V0.25Nb0.75Pt2 [Immm, #71], disordered solid solution / r²SCAN / average V–V nearest-neighbor distance: 2.65 Å / mean nearest-neighbour V–Nb distance: 2.75 Å / mean nearest-neighbour V–Pt distance: 2.78 Å / average Nb–Nb nearest-neighbor distance: 2.84 Å / mean nearest-neighbour Nb–Pt distance: 2.80 Å
CdGeAs0.5P1.5 [I-42d, #122], disordered solid solution / r2SCAN+rVV10 / mean nearest-neighbour Cd–As distance: 2.62 Å / mean nearest-neighbour Cd–P distance: 2.56 Å / mean nearest-neighbour Ge–As distance: 2.42 Å / mean nearest-neighbour Ge–P distance: 2.34 Å
SrGd0.75Y1.25O4 [Pnma, #62], disordered solid solution / r²SCAN / mean nearest-neighbour Gd–O distance: 2.32 Å / mean nearest-neighbour Y–O distance: 2.29 Å
W0.65Zr0.35S2 [R3m, #160], disordered solid solution / r2SCAN+rVV10 / mean nearest-neighbour W–S distance: 2.42 Å / mean nearest-neighbour Zr–S distance: 2.55 Å
Cu0.75Ag0.25InTe2 [I-42d, #122], disordered solid solution / r2SCAN+rVV10 / mean nearest-neighbour Cu–Te distance: 2.58 Å / mean nearest-neighbour Ag–Te distance: 2.75 Å
La3Ir0.5Sb0.5O7 [Cmcm], random alloy / r²SCAN / mean nearest-neighbour Ir–O distance: 1.99 Å / mean nearest-neighbour Sb–O distance: 2.00 Å
LaTi0.625Y0.375O3 [Pnma, #62], disordered solid solution / r2SCAN+U / mean nearest-neighbour Ti–O distance: 2.08 Å / mean nearest-neighbour Y–O distance: 2.23 Å
Cd0.35Zn0.65SnAs2 [I-42d, #122], disordered solid solution / r2SCAN+rVV10 / mean nearest-neighbour Cd–As distance: 2.62 Å / mean nearest-neighbour Zn–As distance: 2.47 Å
Y0.75Ca1.25Ru2O7 [Fd-3m], random alloy / r²SCAN / mean nearest-neighbour Y–O distance: 2.18 Å / mean nearest-neighbour Ca–O distance: 2.22 Å
SrMo0.5Cr0.5O4 [I41/a, #88], disordered solid solution / r²SCAN / mean nearest-neighbour Mo–O distance: 1.77 Å / mean nearest-neighbour Cr–O distance: 1.65 Å
Cu0.375Ag0.625AlS2 [I-42d, #122], disordered solid solution / r²SCAN / mean nearest-neighbour Cu–S distance: 2.34 Å / mean nearest-neighbour Ag–S distance: 2.54 Å
Gd0.5Er0.5VO4 [I41/amd], random alloy / r²SCAN / mean nearest-neighbour Gd–O distance: 2.39 Å / mean nearest-neighbour Er–O distance: 2.35 Å
Lu0.125Y0.875VO3 [Pnma, #62], disordered solid solution / r2SCAN+U / mean nearest-neighbour Lu–O distance: 2.40 Å / mean nearest-neighbour Y–O distance: 2.42 Å
ZnIn2SeTe3 [I-4], random alloy / r2SCAN+rVV10 / mean nearest-neighbour Zn–Se distance: 2.48 Å / mean nearest-neighbour Zn–Te distance: 2.65 Å / mean nearest-neighbour In–Se distance: 2.63 Å / mean nearest-neighbour In–Te distance: 2.80 Å
Sr4Ir0.5Rh0.5O6 [R-3c, #167], disordered solid solution / r²SCAN / mean nearest-neighbour Ir–O distance: 2.02 Å / mean nearest-neighbour Rh–O distance: 2.09 Å
GdV0.25Al0.75O3 [Pnma], random alloy / r2SCAN+U / mean nearest-neighbour V–O distance: 1.99 Å / mean nearest-neighbour Al–O distance: 1.92 Å
Gd1.5Dy0.5O3 [Ia-3, #206], disordered solid solution / r²SCAN / mean nearest-neighbour Gd–O distance: 2.32 Å / mean nearest-neighbour Dy–O distance: 2.29 Å
SrSi0.75Ge0.25O3 [C2/c, #15], disordered solid solution / r²SCAN / mean nearest-neighbour Si–O distance: 1.63 Å / mean nearest-neighbour Ge–O distance: 1.75 Å
ZnTi0.375Ge0.625O3 [R-3, #148], disordered solid solution / r²SCAN / mean nearest-neighbour Ti–O distance: 1.97 Å / mean nearest-neighbour Ge–O distance: 1.91 Å
In6W0.5Te0.5O12 [R-3], random alloy / r²SCAN / mean nearest-neighbour W–O distance: 1.93 Å / mean nearest-neighbour Te–O distance: 1.94 Å
Ti1.5In0.5O3 [R-3c, #167], disordered solid solution / r2SCAN+U / mean nearest-neighbour Ti–O distance: 2.08 Å / mean nearest-neighbour In–O distance: 2.18 Å
Cu2ZnGeS2.5Se1.5 [I-42m, #121], disordered solid solution / r²SCAN / mean nearest-neighbour Cu–S distance: 2.28 Å / mean nearest-neighbour Cu–Se distance: 2.40 Å / mean nearest-neighbour Zn–S distance: 2.36 Å / mean nearest-neighbour Zn–Se distance: 2.46 Å / mean nearest-neighbour Ge–S distance: 2.27 Å / mean nearest-neighbour Ge–Se distance: 2.38 Å
LaV0.5Ti0.5O3 [Pnma, #62], disordered solid solution / r2SCAN+U / mean nearest-neighbour V–O distance: 2.08 Å / mean nearest-neighbour Ti–O distance: 1.98 Å
Ta0.25W0.75 [Im-3m, #229], disordered solid solution / r²SCAN / average Ta–Ta nearest-neighbor distance: 2.80 Å / mean nearest-neighbour Ta–W distance: 2.78 Å / average W–W nearest-neighbor distance: 2.76 Å
Cu2ZnGe0.75Sn0.25S4 [I-42m, #121], disordered solid solution / r²SCAN / mean nearest-neighbour Ge–S distance: 2.26 Å / mean nearest-neighbour Sn–S distance: 2.42 Å
CuAlS0.75Se1.25 [I-42d, #122], disordered solid solution / r²SCAN / mean nearest-neighbour Cu–S distance: 2.30 Å / mean nearest-neighbour Cu–Se distance: 2.43 Å / mean nearest-neighbour Al–S distance: 2.28 Å / mean nearest-neighbour Al–Se distance: 2.39 Å
In0.978B0.022As [F-43m, #216], disordered solid solution / r2SCAN+rVV10 / mean nearest-neighbour In–As distance: 2.63 Å / mean nearest-neighbour B–As distance: 2.17 Å
Fe0.25Cr0.75 [Im-3m, #229], disordered solid solution / r²SCAN (remark: One of its two starts of the spins gave no result, and may have been far lower, so its energies are only upper limits) / average Fe–Fe nearest-neighbor distance: 2.56 Å / mean nearest-neighbour Fe–Cr distance: 2.54 Å / average Cr–Cr nearest-neighbor distance: 2.55 Å
InN0.979As0.021 [P63mc], random alloy / r²SCAN / mean nearest-neighbour In–N distance: 2.17 Å / mean nearest-neighbour In–As distance: 2.50 Å
Nb0.25Ta0.75As [I41md], random alloy / r²SCAN / mean nearest-neighbour Nb–As distance: 2.62 Å / mean nearest-neighbour Ta–As distance: 2.62 Å
MoSe1.5Te0.5 [P63/mmc], random alloy / r2SCAN+rVV10 / mean nearest-neighbour Mo–Se distance: 2.53 Å / mean nearest-neighbour Mo–Te distance: 2.71 Å
Ni2Si0.25Ge0.75O4 [Fd-3m, #227], disordered solid solution / r2SCAN+U / mean nearest-neighbour Si–O distance: 1.66 Å / mean nearest-neighbour Ge–O distance: 1.78 Å